Simulation summary

crystal, space group, case, functional, remark, result
ordered Hf0.5Zr0.5O2, "Pc, no. 7", "scandium–hydrogen complex (Sc_Hf–H_i), net magnetization 0 μB (q = 0), 1 μB (q = -1)", r²SCAN, one charge is never the lowest (negative U); one charge would lose its carrier to a band; the host itself traps this carrier about as well; this method missed its lab check, (0/-1) defect level above the top of the valence band 4.56 eV; (0/-1) defect level below the bottom of the conduction band -0.09 eV
GaSb, "F-43m, no. 216", "beryllium interstitial at the Ga-core 90-degree Shockley partial, Burgers vector 1/6⟨112⟩, line along ⟨110⟩, glide plane (111), core structure: glide set, with the double-period reconstruction, one defect per 17.3 Å of line", r²SCAN, "this method missed its lab check in Si; the core shifts or is rebuilt, so it depends on the defects' spacing", "segregation energy to the dislocation for charge state 0, sign chosen so that positive means attraction 0.61 eV"
hexagonal La2O3, "P-3m1, no. 164", "germanium–oxygen complex (Ge_La–O_i), charge 0, spin 1/2, about C1 symmetry, nucleus: Ge with 4 O at 1.76 to 1.78 Å, part of the defect, 3.1 Å from the atom with the most spin", PBEsol on HSE06 geometries, this charge is never the stable one, nuclear quadrupole coupling constant CQ of ⁷³Ge -10.2 MHz; atomic spin population (Voronoi partitioning) -0.001 electrons
SiHSi adsorbed on Rh(100), -, -, optB88-vdW//rev-vdW-DF2, the same calculation in rev-vdW-DF2 missed its lab check; an adsorbate has partly split, formation energy ΔEf with respect to gaseous SiH4 and H2 -4.35 eV
4H-SiC, "P6_3mc, no. 186", "nickel substituting for silicon, 4H phase, 1×10²⁰ defects/cm³ on Si h sites, -2 charge state, spin moment 2 μB each, excluding scattering by free carriers", PBEsol (partly with r²SCAN force constants) + T-matrix and Boltzmann transport, "the same calculation in r2SCAN missed its lab check on dopants that give free carriers; the defect's scattering is probably a little low; leaves out scattering by the defect's spin or reorientation; from a small supercell, whose images affect the defect strongly; the force constants are rough; sensitive to a small gap between the defect's levels", mean phonon-defect scattering rate τ⁻¹ at a frequency of 2 THz 1000 ns⁻¹; mean phonon-defect scattering rate τ⁻¹ at a frequency of 3 THz 120 ns⁻¹; mean phonon-defect scattering rate τ⁻¹ at a frequency of 4 THz 130 ns⁻¹; mean phonon-defect scattering rate τ⁻¹ at a frequency of 6 THz 230 ns⁻¹; mean phonon-defect scattering rate τ⁻¹ at a frequency of 8 THz 150 ns⁻¹; mean phonon-defect scattering rate τ⁻¹ at a frequency of 12 THz 110 ns⁻¹
InGaZnO4, P2/m, "interstitial O next to interstitial O, with its cations ordered, net spin 1 μB at charge +1 and 0 μB at charge 0", DD-r²SCAN, one charge is never the lowest (negative U); the pair isn't bound at some charges; such values missed their lab check, "Franck–Condon shift dFC in charge state +1, from the geometry of charge state 0 1.22 eV; Franck–Condon shift dFC in charge state 0, from the geometry of charge state +1 1.92 eV"
Ta, "P4_2/mnm, no. 136", beryllium interstitial, RPBE on r²SCAN geometries, not checked against measurements, heat of solution of Be from bulk beryllium 1.36 eV
reaction Ru(dmbd)(CO)3* → Ru(CO)3* + dmbd* on Al-terminated RuAl(100) precovered with 1.2 dmbd per nm², -, "1.61 nm² cell, dmbd: 2,3-dimethylbutadiene", optB88-vdW//rev-vdW-DF2, the same calculation in rev-vdW-DF2 missed its lab check on clean surfaces' barriers; it binds differently on the clean surface; the clean surface's value is doubtful, "transition-state destabilization relative to the clean surface, both energies referenced to the gas (positive = less stable) 0.14 eV"